Calculated properties

SnSb₂Te₄/WS₂ vdW heterojunction by r²SCAN+rVV10 with HSE06 band edges (remark: this method failed a lab check: barrier for holes) → VBO (WS₂ relative to SnSb₂Te₄) -0.810 eV
SnSe₂/GaS vdW heterojunction by r²SCAN+rVV10 with HSE06 band edges (remark: this method failed a lab check: barrier for holes) → VBO (GaS relative to SnSe₂) -0.313 eV
phosphorene on ZrSeS by r²SCAN+rVV10 with HSE06 band edges (remark: this method failed a lab check: barrier for holes) → VBO (ZrSeS relative to phosphorene) -0.772 eV
MgBr₂/HfNCl vdW heterojunction by r²SCAN+rVV10 with HSE06 band edges (remark: this method failed a lab check: barrier for holes) → VBO (HfNCl relative to MgBr₂) 0.566 eV
WSeS on MoSeS by r²SCAN+rVV10 with HSE06 band edges (remark: this method failed a lab check: barrier for holes) → VBO (MoSeS relative to WSeS) -0.381 eV
MoTeSe/ZrS₂ vdW heterojunction by r²SCAN+rVV10 with HSE06 band edges (remark: this method failed a lab check: barrier for holes) → VBO (ZrS₂ relative to MoTeSe) -1.14 eV
SnSe₂/antimonene vdW heterojunction by r²SCAN+rVV10 with HSE06 band edges (remark: unreliable, as it has next to no gap; this method failed a lab check: barrier for holes) → VBO (antimonene relative to SnSe₂) 1.11 eV
MoSSe/Mo₀.₅W₀.₅Se₂ vdW heterojunction by r²SCAN+rVV10 with HSE06 band edges (remark: this method failed a lab check: barrier for holes) → VBO (Mo₀.₅W₀.₅Se₂ relative to MoSSe) 0.161 eV
InOBr on GaS by r²SCAN+rVV10 with HSE06 band edges (remark: this method failed a lab check: barrier for holes) → VBO (GaS relative to InOBr) 1.13 eV
SnO/HfSSe vdW heterojunction by r²SCAN+rVV10 with HSE06 band edges (remark: this method failed a lab check: barrier for holes) → VBO (HfSSe relative to SnO) 0.0269 eV
MgBr₂/PdSe₂ vdW heterojunction by r²SCAN+rVV10 with HSE06 band edges (remark: this method failed a lab check: barrier for holes) → VBO (PdSe₂ relative to MgBr₂) 2.11 eV
Ca(OH)₂/HfS₂ vdW heterojunction by r²SCAN+rVV10 with HSE06 band edges (remark: this method failed a lab check: barrier for holes) → VBO (HfS₂ relative to Ca(OH)₂) -0.693 eV